According to PBEsol ΔSCF on r2SCAN+rVV10 geometries, a surface Co atom (bonded to 9 Co, and to Hf of the adsorbate; 0.2 Å below the adsorbate-free surface's top heavy atom) beside intact adsorbed HfBr4 on bare Co(0001) (coverage 1.19 per nm²) (remark: its lab check passed, but had no case like this; its calibration, in a metal, may not carry over; about the mean of a spin-split line) has a Co 2p3/2 core-level binding energy relative to E_F (calibrated against one experimental peak) of 778.43 eV.
According to r2SCAN ΔSCF on r2SCAN+rVV10 geometries, a surface Co atom (bonded to 7 Si, and to O and Ru of the adsorbate; 0.7 Å below the adsorbate-free surface's top heavy atom) beside reacted RuO4 (split into O3Ru (on Co and Si) and O (on Co and Si)) on CoSi2(111) without adsorbates, its outer trilayer consisting of one Co plane between two Si planes (coverage = 0.91/nm2) (remark: its lab check passed, but had no case like this; its calibration, in a metal, may not carry over; other products may be lower) has a Co 2p3/2 core-level binding energy relative to E_F (calibrated against one experimental peak) of 778.08 eV.